First-principles data

1. BaFeN2 (space group Cmce, No. 64): DFT (r2SCAN) vibrational free energy (50 K) 57 meV/atom, vibrational free energy (100 K) 54 meV/atom, vibrational free energy (200 K) 41 meV/atom, vibrational free energy (298 K) 19 meV/atom, vibrational free energy (600 K) -86 meV/atom, vibrational free energy (1000 K) -281 meV/atom
2. Ra2PbO4 (space group I4/mmm, No. 139): DFT (r2SCAN) vibrational free energy (50 K) 39 meV/atom, vibrational free energy (100 K) 35 meV/atom, vibrational free energy (200 K) 15 meV/atom, vibrational free energy (298 K) -14 meV/atom, vibrational free energy (600 K) -144 meV/atom, vibrational free energy (1000 K) -374 meV/atom